First-principles data

Ti2Co2IrPtZn2 in P-4m2 was studied in r2SCAN meta-GGA, where its resistivity times mean free path along worst axis equals 19.9 ×10⁻¹⁶ Ω m².